Computed values

InLaSiZn2 (I4mm, tetragonal); optB88-vdW; formation energy from the elements: -0.36 eV atom⁻¹
HfN2Zr (R-3m, rhombohedral); r2SCAN meta-GGA; formation energy from the elements: -1.92 eV atom⁻¹
Mg2Pb5S5Se2 (R3m, rhombohedral); SCAN+rVV10 (remark: doubtful: it includes the strain energy of another functional's geometry); formation energy from the elements: -0.84 eV atom⁻¹
CrCuO6Sc2 (C2/m, monoclinic); SOGGA (remark: doubtful); formation energy from the elements: -2.37 eV atom⁻¹